{"compound": "amorphous InGaZnO₄ generated with a cooling rate of 3 K/ps", "system": "O atom (bonded to 2 In, 1 Ga and 1 Zn; 3.21 Å from the defect) at an O vacancy (charge 0; the missing O was bonded to 2 In, 1 Ga and 1 Zn; nearest metals Zn at 1.5 Å, In at 1.9 Å, Ga at 2.1 Å, In at 3.0 Å and Ga at 3.6 Å)", "method": "r2SCAN", "remark": "such values missed their lab check; a learned potential made the glass; includes a lasting rearrangement of the glass", "quadrupole coupling C_Q of ¹⁷O [MHz]": 3.80, "field-gradient asymmetry η": 0.65}